Calculated properties

Q: What does r2SCAN give for the 197Au Mössbauer spectrum of LaMgCuAu in F-43m?
A: The gold quadrupole splitting Δ is 0.00 mm/s.

Task: estimate the r2SCAN result for the 197Au Mössbauer spectrum of La4Pd12Au in Im-3m.
Answer: gold quadrupole splitting Δ 0.00 mm/s